Calculations on cubic NbN (100) on an orthorhombic Si2CN4 (100) substrate with r2SCAN+rVV10 (remark: this method failed a lab check: work of separation) yield a work of separation per unit area of 1.64 J/m^2.